Calculated properties

1. brookite titanium dioxide (space group Pbca, #61), +3.38% shear deformation between [001] and [010]: GFN1-xTB (tight binding) calculated smallest direct gap 2.124 eV [expt.: unstrained TiO2 (brookite, Pbca): band gap 3.0 eV]
2. Pb2La5O12 (space group C2/m, #12): PBEsol density of states within about 0.4 eV of the Fermi level 0.918 states/eV per atom
3. K3TeO3F3 (space group R3, #146), +1.5% biaxial strain parallel to (0001): HSE06 lattice constant a 6.386 Å, lattice constant c 15.09 Å, density 3.271 g/cm³, mean distance to the nearest neighbour 2.154 Å, shortest distance from F to its first shell of neighbours 2.015 Å, longest distance from F to its first shell of neighbours 2.015 Å
4. SnS3 (space group P4/nmm): PET-OMAD-S (machine-learned potential) formation energy 0.00 eV per atom
5. Sr2SI2 (space group P-3m1, #164): DD-r2SCANH calculated smallest direct gap 5.344 eV, median energy of the optical transitions 9.005 eV
6. Pd2Au3In3 (space group P-62m): rev-vdW-DF2 density of states within about 0.2 eV of the Fermi level 0.224 states/eV per atom
7. C4H4TlI3N2 (space group P-1, #2), +1.5% axial strain along [010] at fixed cross-section: r2SCAN+D3(BJ) (remark: doubtful) hole mass (harmonic mean over directions) 2.924 m_e
8. HgCdMg4S6 (space group P2/m, #10): PBEsol (remark: doubtful) static dielectric constant 22.8